At the r²SCAN level, the (001) surface of Y2Hf2N3 [C2/m] (5.5 Å film) shows a mean nearest-neighbour (NN) spacing of 2.193 Å, a distance between the top and bottom atomic planes of the slab of 3.599 Å and a minimum distance between any two atoms of 2.081 Å.
According to r²SCAN, an Y5Bi4Se(110) slab [I4/m] (13.7 Å thick film) has a mean nearest-neighbour (NN) spacing of 3.001 Å, a distance between the top and bottom atomic planes of the slab of 12.83 Å and a minimum distance between any two atoms of 2.827 Å.